First-principles data

SnGe5 (space group P3m1), (11-20) surface, 4.2 Å film, hydrogen-capped; PBE; ionization energy: 5.0 eV
S3TaTeW (space group P3m1, No. 156), Al substituting for W, sublattice concentration 1/4; PBE (remark: doubtful); DOS within ~0.4 eV of E_F: 0.477 states/eV per atom
LuAl3 (space group P63/mmc), (0001) surface, 9.2 Å film; LDA (remark: doubtful: it includes the strain energy of another functional's geometry); surface energy γ: 1.5 J m-2
ordered Ga0.5Al0.5N (space group P3m1, No. 156); AM05; calculated largest E_g near the Fermi energy: 2.978 eV; calculated HOMO-LUMO energy gap ΔE_HL: 2.978 eV
LaIn2N3 (space group P-3m1), neutral La vacancy, 24-atom cell; HSEsol (remark: doubtful); total spin moment m_s of the cell: 3 μ_B
MoReSe4 (space group Cm, No. 8), nanosheet, 2 ML; rev-vdW-DF2; DOS within ~0.2 eV of E_F: 0.422 states/eV per atom
C2SiV (space group P3m1, No. 156), (11-20) facet, 7.8 Å thick; LDA; E_vac − E_CBM: 4.6 eV
MoNbS2Se2 (space group P3m1, No. 156), neutral vacancy on the Mo sublattice, cell size N_atoms = 24; PBE+D3(BJ); DOS within ~0.4 eV of E_F: 0.578 states/eV per atom